First-principles data

Q: What does PBEsol give for a MnCu4In(10-10) slab (space group P63mc, no. 186) (12.7 Å film)?
A: The E_surf is 1.51 J m⁻².

Q: What does r2SCAN give for Ag2GeTe3 (space group Imm2, no. 44)?
A: The V/N is 31.4 Å^3/atom.

Task: estimate the r2SCAN result for Mn3Co5Ni2 (space group P4/mmm, no. 123) (remark: not the ground state; doubtful: it includes the strain energy of another functional's geometry).
Answer: enthalpy of formation 0.09 eV/atom

Q: What does MACE-MPA-0 (machine-learned potential) give for the point defect P_Se in Ga2SeTe2 (space group Cc, no. 9) (1 in 6)?
A: The ΔE_sub is 1.69 eV.

Task: estimate the mBEEF result for the point defect Br_S (site 1 of 3) in AgCu2PS4 (space group Pmn21, no. 31) (1 in 16) (remark: doubtful: it includes the strain energy of another functional's geometry).
Answer: ΔE_sub 0.90 eV

Q: What does r2SCAN give for a neutral Zr vacancy in ZrTi3Ge2 (space group I4mm) (30-atom cell)?
A: The mean outward NN displacement Δr around the defect is -0.079 Å and the maximum host-atom displacement is 0.086 Å.

Task: estimate the MS0 result for a ScPd2Sn(10-10) slab (space group P63/mmc, no. 194) (11.6 Å film).
Answer: vacuum work function 3.80 eV

Q: What does BEEF-vdW give for the point defect Ag_Zn in TiAuZnGa (space group Pmmm, no. 47) (1 in 8)?
A: The density of states within about 0.4 eV of the Fermi energy is 0.661 states/eV per atom.

Task: estimate the rev-vdW-DF2 result for the (100) surface of Mg2Ir2Si (space group P4/mbm) (9.1 Å film) (remark: doubtful).
Answer: density of states within about 0.2 eV of the Fermi energy 0.493 states/eV per atom

Q: What does PBEsol give for the (001) surface of lacunar spinel V4GeSe8 (space group F-43m) (15.1 Å film)?
A: The density of states within about 0.2 eV of the Fermi energy is 0.469 states/eV per atom, the near-EF spin polarization is -16.12 % and the maximum site-projected spin moment is 1.054 Bohr magnetons.

Task: estimate the HSE06 result for InGaAl4SbAs5 (space group Cm).
Answer: ρ_calc 4.408 g/cm³, mean nearest-neighbor separation 2.489 Å, cell parameter a 21.41 Å, cell parameter along the b axis 4.121 Å, c-axis length 7.143 Å and cell angle beta (conventional cell) 109.4 °

Task: estimate the rigid-ion Morse (force field) result for α-PbO2-type GeO2.
Answer: G_Hill 139.2 GPa, E_VRH 357.7 GPa, ν (Hill average) 0.285, longitudinal wave velocity of the polycrystalline aggregate 8.643 km s⁻¹, polycrystalline transverse sound velocity 4.741 km s⁻¹ and Debye temperature derived from elastic moduli 746.9 K
In experiments on GeO2 (amorphous), the shear modulus is 18.7 GPa (glass, listed for glass transition range). In experiments on GeO2 (amorphous, vitreous), the Young's modulus is 43.3 GPa (298 K) and the Poisson's ratio is 0.19 (77 K). In experiments on GeO2 (rutile, P42/mnm), the longitudinal speed of sound is 8.56 km/s (298 K) and the transverse speed of sound is 4.9 km/s (298 K). In experiments on GeO2 (tetragonal, P42/mnm), the Debye temperature is 870 K.

Task: estimate the r2SCAN+rVV10 result for NiGeP3 (space group Cc).
Answer: density of states within about 0.2 eV of the Fermi energy 0.308 states/eV per atom

Q: What does PBEsol give for Mg4Ag3Ge (space group R-3m, no. 166)?
A: The enthalpy of formation is -0.21 eV/atom.

Task: estimate the HSE06 result for SrPdAl3 (space group I4mm, no. 107).
Answer: density of states within about 0.2 eV of the Fermi energy 0.372 states/eV per atom

Q: What does DD-RSH-CAM give for Sr2BiSbO6 (space group R3, no. 146)?
A: The computed band-gap energy is 4.97 eV.

Task: estimate the PBEsol result for a Cd3Se2Te(010) slab (space group Imm2, no. 44) (19.8 Å film).
Answer: electron affinity χ 4.57 eV

Q: What does PBEsol give for a NbNi(110) slab (space group P4/mmm, no. 123) (9.6 Å film)?
A: The E_surf is 2.50 J m⁻².

Q: What does r2SCAN give for the point defect Zn_In (next to 2 S and 2 Se) in AgIn5S4Se4 (space group P-42m, no. 111) (1 in 10)?
A: The cell parameter a is 5.653 Å, the c-axis length is 11.82 Å, the average nearest-neighbor distance at the 4-coordinate dopant site is 2.416 Å and the relative variation of the volume per atom is -2.195 %.

Task: estimate the HSE06 result for Sc3Ga2N5 (space group Immm).
Answer: computed smallest valence-to-conduction band gap at the same k-point 2.179 eV

Task: estimate the r2SCAN+SOC result for the point defect Pb_Al (next to 3 N) in ordered Ga1.5Al1.5N2As (space group P3m1, no. 156) (1 in 9).
Answer: density of states within about 0.4 eV of the Fermi energy 0.077 states/eV per atom

Task: estimate the HSE12 result for a (11-20) slab of Rb2YScS4 (about 8 Å thick, with K for the outermost Rb).
Answer: computed smallest valence-to-conduction band gap at the same k-point 3.652 eV

Q: What does HSE06 give for the point defect v_Mg^{×} (site 1 of 3) in CaMg6VO8 (space group P4/mmm, no. 123) (32-atom cell, from the pure elements) (remark: doubtful: it includes the strain energy of another functional's geometry)?
A: The formation energy is 5.02 eV.

Q: What does GAM give for a Sc5RhGa4(101) slab (space group P4/mmm, no. 123) (12.9 Å film) (remark: doubtful)?
A: The density of states within about 0.2 eV of the Fermi energy is 0.591 states/eV per atom.